chalcopyrite cadmium germanium arsenide, ε_[110] = +1.5%, uniaxial
functional: AM05
total energy per atom referenced to zero strain: 1.269 meV per atom
uniaxial stress (+ tensile, − compressive): 1.114 GPa

ordered ZnS₀.₂Se₀.₈ in R3m, biaxially strained by +2.4% in the (112̄0) plane
functional: r2SCAN meta-GGA
total energy per atom referenced to zero strain: 10.01 meV per atom
mean in-plane normal stress in the tension-positive convention: 2.965 GPa

magnesium germanium nitride in R3m, +3% (101̄0) biaxial strain, out-of-plane dimension fixed
functional: r2SCAN meta-GGA
total energy per atom referenced to zero strain: 21.41 meV per atom
mean in-plane normal stress in the tension-positive convention: 9.160 GPa

Pb₄CdSTe₄ in R3̄m, ε_[11̄00] = +3%, uniaxial
functional: MACE-MPA-0 (machine-learned potential)
total energy per atom referenced to zero strain: 3.243 meV per atom
uniaxial stress (+ tensile, − compressive): 1.022 GPa

Ga3Al2Bi3Sb2 in C2, +1.6% biaxial strain in the (001) plane
functional: r2SCAN meta-GGA
total energy per atom referenced to zero strain: 4.080 meV per atom
mean in-plane normal stress in the tension-positive convention: 1.337 GPa

scheelite-type barium tungstate in I4₁/a, biaxially strained by +2% in the (001) plane
functional: r2SCAN meta-GGA
total energy per atom referenced to zero strain: 4.355 meV per atom
mean in-plane normal stress in the tension-positive convention: 2.004 GPa

FrK₄Br₅ in Immm, ε_[010] = +3.6%, uniaxial
functional: r2SCAN meta-GGA
total energy per atom referenced to zero strain: 4.370 meV per atom
uniaxial stress (+ tensile, − compressive): 0.904 GPa

Rb2NaInI4 in P2/m, -1.5% biaxial strain in the (100) plane
functional: DFT (PBEsol)
total energy per atom referenced to zero strain: 0.906 meV per atom
mean in-plane normal stress in the tension-positive convention: -0.231 GPa